DFT results

nitrogen on the oxygen site with added hydrogen near the interface of a-HfO₂ on a-In₃GaZn₂O₈, 0.5 Å into the amorphous In3GaZn2O8 from interface 1; TASK (remark: one site in one model; shallow levels aren't counted; the passivant doesn't stay bonded at the defect; includes a wider rearrangement of the stack; a more oxidized form may be more stable); energetically favored charge state with the Fermi level at the top of the valence band of amorphous In₃GaZn₂O₈ 6 e; stable charge state at the CBM of amorphous In₃GaZn₂O₈ 0.00 e